First-principles data

| compound | system | functional | remark | result |
|---|---|---|---|---|
| polar Pca2₁ phase of ZrO₂ with 3.12 cat.% Sr and 6.25 cat.% Nb | stress-free, one quasi-random Zr29Nb2SrO64 cell, single domain, axis 1 the long one and 3 along the polarization as counted from fluorite | DFT-PBEsol | not checked against measurements | elastic constant C11 343 GPa; elastic constant C22 360 GPa; elastic constant C33 346 GPa; elastic constant C23 121 GPa; elastic constant C13 105 GPa; elastic constant C12 137 GPa |
| non-polar orthorhombic (Pbcn) Hf0.5Zr0.5O2 | clamped to the polar phase's (101) plane at +3% biaxial strain, in its own lowest orientation, one quasi-random Hf16Zr16O64 cell | DFT (r2SCAN) | not checked against measurements | energy relative to the polar Pca21 film -12.7 meV per formula unit |